Calculated properties

Formula, Functional, Valence band offset ΔEv (positive if lower in Zr3N4) [eV], Conduction band offset ΔEc (positive if lower in Zr3N4) [eV]
Ca2GeO4(100) [Pnma]/Zr3N4(100) [Pnma] heterojunction, r2SCAN+rVV10 with HSE06 band edges, -2.33, 1.16